DFT results

When Bi₃SbTe₃ (P2₁/m, #11) is calculated with TPSS (remark: doubtful: it includes the strain energy of another functional's geometry), the formation energy is -0.1 eV per atom.

When CoNi4Al5 (P3m1) is calculated with DFT (LDA), the formation energy is -0.2 eV per atom.

When In₄NP₂As (P3m1, #156) is calculated with PET-OMAD-S (machine-learned potential), the formation energy is 0.0 eV per atom.

When LaAgPb₂Al (I4̄m2, #119) is calculated with BEEF-vdW, the formation energy is -0.1 eV per atom.

We ran DFT-HSE06 on InAl₃P₃As (P3m1, #156) (remark: doubtful: it includes the strain energy of another functional's geometry) and found that its formation energy is -0.6 eV per atom.

We ran DFT-HSE06 on Mg2GdLi (I4/mmm) and found that its formation energy is 0.0 eV per atom.

We ran PET-MAD-S 1.6 (machine-learned potential) on Ba₂SrAg₃In₉ (Fmm2, #42) and found that its formation energy is -0.5 eV per atom.

When Cu₂ScIn₅P₄S₄ (I4̄2m, #121) is calculated with MACE-MPA-0 (machine-learned potential), the formation energy is -0.4 eV per atom.